Calculated properties

TiNb2AlC2 (space group P63/mmc), +2.25% shear strain between [1-100] and [0001] | r2SCAN | D(E) averaged from about 0.4 eV below to about 0.4 eV above EF 0.289 states/eV per atom | E_strained − E_unstrained 3.196 meV/atom | shearing stress (τ) 3.474 GPa